Simulation summary

[DD-PBE0 on HSE06 geometries] wurtzite aluminium nitride, Zr_Al-Ti_Al complex, charge +1, spin 1/2, about Cs symmetry, nucleus: N with 2 Al at 1.87 Å, 1 Zr at 2.03 Å and 1 Ti at 2.07 Å, 2.07 Å from the atom with the most spin: isotropic ¹⁴N hfcc = -3.52 MHz, ¹⁴N anisotropic hyperfine constant b (A∥ = a + 2b) = 1.70 MHz, quadrupolar coupling constant C_Q for nitrogen-14 = -1.07 MHz, net unpaired spin inside the atomic Voronoi polyhedron = 0.037 electrons